Calculated properties

EAM (force field) predicts that Mo3Co in Cmmm (remark: doubtful: it relaxed to a cell whose proportions differ from the given one's by over 8%) has a shear modulus (Hill average) of 84.08 GPa, a Young's modulus (Hill average) of 221.6 GPa, a Poisson's ratio (Hill average) of 0.318, a longitudinal speed of sound in a polycrystal of 5.695 km/s, a transverse speed of sound in a polycrystal of 2.944 km/s and an elastic Debye temperature of 399.3 K.
PBEsol+SOC predicts that Co$_{3}$GeSr$_{2}$ in R-3m has a net moment of 0.36 μB per atom.